crystal & system & theory & remark & net W growth per cycle (100 °C) [atoms/nm²] & net W growth per cycle (200 °C) [atoms/nm²] & net W growth per cycle (300 °C) [atoms/nm²] & net W growth per cycle (400 °C) [atoms/nm²] \\
\hline
thermal ALD of W on W(110) from W(C6H6)2, then (CH3)2NNH2 & doses: 10 Pa for 2 s then 100 Pa for 10 s, with 5 s purges & a mean-field microkinetic model on r2SCAN+rVV10//rev-vdW-DF2 (worse than guessing on published processes) & this model missed its lab check; the model has no sink for the precursor's carbon, so any that stays limits growth; no growth of W, with solid C favoured; that may be false, as this functional puts deposition too far uphill & 0.00 & 0.00 & 0.00 & 0.00 \\